Simulation summary

| Crystal | Space group | System | Method | Remark | Result | experiment |
|---|---|---|---|---|---|---|
| MgS (magnesium sulphide) | P6$_{3}$mc, No. 186 | -2.25% biaxial strain in the (11-20) plane | GGA-PBEsol | - | static dielectric constant κ 6.7 | unstrained MgS (rock salt, Fm-3m): static permittivity 11 |
| MoPAs | Cm, No. 8 | +0.8% uniaxial strain along [100] | SevenNet-0 (machine-learned potential) | - | average volume per atom 15.9 Å³ per atom | - |
| SnGe2SeTe2 | Imm2 | +1.2% biaxial strain in the (001) plane | revPBE | doubtful: the gap is so narrow that the bands may be crossed or inverted | calculated smallest direct gap 0.016 eV | - |
| PdPtSi$_{4}$ | R-3m, No. 166 | - | PET-MAD-S 1.6 (machine-learned potential) | - | average volume per atom 15.2 Å³ per atom | - |